Simulation summary

1. Ti4PdPtNi2Si4 [Pm]: revTPSS (remark: doubtful: it includes the strain energy of another functional's geometry) ΔH_mix relative to Ti2PtNiSi2 (Pmc21) and Ti2PdNiSi2 (Pmc21) -0.034 meV atom⁻¹